Task: estimate the r²SCAN+rVV10 result for VS2 (vanadium disulfide) (R-3m) (+1.6% biaxial strain in the (0001) plane, other dimensions held).
Answer: electronic density of states near the Fermi level (within about 0.2 eV) 0.333 states/eV per atom, average band velocity magnitude at EF 2.110 10⁵ m/s, electron spin polarization in an energy window around EF 34.09 % and maximum local spin moment 1.068 μB